Computed values

When a single Al adatom on Al(111) with Cr in a quarter of its top layer is calculated with transition-state theory on RPBE with PBEsol's prefactor (remark: not checked against measurements; the added element's arrangement is assumed; the prefactor is assumed, and may be tenfold off), the rate per path of exchange with a surface atom (25 °C) is 1e+06 s⁻¹, the rate per path of exchange with a surface atom (100 °C) is 1.6e+07 s⁻¹, the rate per path of exchange with a surface atom (250 °C) is 3.6e+08 s⁻¹ and the rate per path of exchange with a surface atom (400 °C) is 2.1e+09 s⁻¹.